First-principles data

Within DD-PBE0 on HSE06 geometries, the aluminum–zinc complex (Al_Ga–Zn_Ga) in β-Ga2O3 [C2/m, no. 12] (charge 0, spin 1/2, on the Ga site with 4 O at a mean 1.84 Å and the Ga site with 6 O at a mean 2.00 Å, about C1 symmetry, nucleus: Ga with 4 O at 1.81 to 1.91 Å, 1.91 Å from the atom with the most spin) (remark: the isotropic part lacks core polarization) is found to have an isotropic hf interaction constant a of ⁶⁹Ga of -65.2 MHz and a b(⁶⁹Ga) (axial hf term, A∥ = a + 2b) of -1.16 MHz.

Within r²SCAN+rVV10, the removal of one surface atom as SiF3(g) on initially bare 4H-SiC(11-20), after adsorbing 11.2 HF per nm² (1.07 nm² cell) (remark: not checked against measurements; a rebuilt layer, which a real surface needn't reach; an upper bound) is found to have a removal energy at the easiest site found, with any ligands taken from the surface of 4.20 eV.

Ir solute in Mo3Si [Pm-3n, no. 223] (rich limits from the elemental reference phases or the onset of spontaneous vacancy formation, neglecting secondary compound phases) was studied in optB86b-vdW on r²SCAN geometries (remark: not checked against measurements), where its Mo-rich equilibrium activation enthalpy of interstitial diffusion, with its most stable site as the zero of energy equals 7.14 eV and its Si-rich equilibrium activation enthalpy of interstitial diffusion, with its most stable site as the zero of energy equals 6.47 eV.

Within r2SCAN, Sc migration by the vacancy mechanism in Ti2AlC [P63/mmc] (on Al's site, paired with a vacancy of Al) (remark: not checked against measurements; a structure wasn't relaxed in its final electronic state; activation energies built on it missed their lab check) is found to have an in-plane migration barrier, (001) plane of 1.00 eV and an energy of the highest solute–vacancy exchange transition state above the lowest-energy solute–vacancy pair of 0.82 eV.

A Ga atom (bonded to 4 O; 3.30 Å from the defect) at an O vacancy with one H 3.4 Å away (charge +1; as H on metal; the missing O was bonded to 2 Ga and 1 Zn; the metals nearest to the vacant site are Ga at 1.7 Å, Ga at 2.0 Å, Zn at 2.1 Å, Ga at 3.3 Å and Zn at 3.4 Å) in a-Ga-Zn-O (cation ratio Ga:Zn = 2:1) was studied in r2SCAN (remark: such values missed their lab check; a learned potential made the glass; the sign means little, as η is near 1), where its ⁷¹Ga quadrupole coupling C_Q (eQV_zz/h) equals 16.5 MHz and its electric field gradient asymmetry parameter equals 0.98.

Within G0W0@ωB97X-D3(BJ)//ωB97X-D3(BJ), gaseous Ru(iPrCp) (name: (isopropylcyclopentadienyl)ruthenium) (remark: not checked against measurements) is found to have a binding energy of occupied level 1, counted from the highest, with levels of like energy grouped of 5.4 eV, a binding energy of occupied level 2, counted from the highest, with levels of like energy grouped of 6.6 eV, a binding energy of occupied level 3, counted from the highest, with levels of like energy grouped of 7.0 eV, a binding energy of occupied level 4, counted from the highest, with levels of like energy grouped of 7.1 eV, a binding energy of occupied level 5, counted from the highest, with levels of like energy grouped of 7.4 eV and a binding energy of occupied level 6, counted from the highest, with levels of like energy grouped of 9.1 eV.

Within r2SCAN, a vacancy on the C sublattice near the nitrided SiO2/4H-SiC interface on the polar faces (3.8 Å into the 4H-SiC from interface 1, the Si face, (0001), of 4H-SiC against nitrided SiO2, at a site bonded to 4 Si) (remark: one site in one model; the same calculation in HSE06 missed its lab check) is found to have a trap energy ET − EV for the +2/+1 transition, with EV of 4H-SiC of 1.03 eV, a trap energy ET − EV for the +1/0 transition, with EV of 4H-SiC of 1.31 eV and a trap energy ET − EV for the 0/-2 transition, with EV of 4H-SiC of 2.11 eV.

Within RPBE on r²SCAN geometries, In on C's site in NbC [Fm-3m] (remark: not checked against measurements; the ideal crystal is unstable in this method) is found to have a solution energy of In relative to bulk In and diamond of 6.91 eV.

a silicon vacancy near the interface of HfO2/SiO2 on the (110) surface of Si (4.4 Å into the Si from interface 1 (upper Si(110) face against SiO2), 4 Si-bonded site, EF at VBM(Si), Si reservoir) was studied in r2SCAN (remark: one site in one model; not checked against measurements), where its formation energy of the +2 charge state equals 4.08 eV and its formation energy of the -1 charge state equals 4.09 eV.

The zinc–fluorine complex (Zn_Ga–F_i) in wurtzite GaN [P6_3mc, no. 186] (charge -1, Cs symmetry, local vibrational mode: the 3rd highest of 6, mostly of atoms other than the defect's F) was studied in r2SCAN (remark: may lie within the host's longitudinal optical band), where its fractional contribution to the mode's kinetic energy from the larger contributor of 2 nitrogen atoms 2.40 Å from the defect's fluorine equals 0.27, its fractional contribution to the mode's kinetic energy from the smaller contributor of 2 nitrogen atoms 2.40 Å from the defect's fluorine equals 0.20, its fractional contribution to the mode's kinetic energy from the larger contributor of 2 nitrogen atoms 2.48 Å from the defect's fluorine equals 0.18, its fractional contribution to the mode's kinetic energy from the smaller contributor of 2 nitrogen atoms 2.48 Å from the defect's fluorine equals 0.07 and its fraction of the mode's kinetic energy localized on the defect's F atom equals 0.03.

Within HISS, O_i near the amorphous-Al2O3/β-Ga2O3(-201) heterointerface (0.7 Å into the β-Ga2O3 from interface 1, bonded to 1 Al + 1 Ga + 1 O at charge +1, bonded to 3 Al at charge -2) (remark: one site in one model; the defect moves or rebonds away from this site; its depth differs with its charge; the same calculation in HSE06 missed its lab check) is found to have an effective correlation energy U (negative for negative-U behavior), charge state 0 of 2.36 eV and an effective correlation energy U (negative for negative-U behavior), charge state -1 of -0.66 eV.

A C atom (bonded to 3 H and N; one of 6 alike) of intact adsorbed Sb(NMe2)3 on clean (111) surface of copper (coverage 1.14 × 10¹⁴ cm⁻²) was studied in PBEsol ΔSCF on r²SCAN+rVV10 geometries (remark: not checked against measurements), where its core-level C 1s binding-energy shift (relative to C bonded to 3 H and N in gaseous Sb(NMe2)3, after adding the adsorbate-free surface's work function) equals -1.08 eV.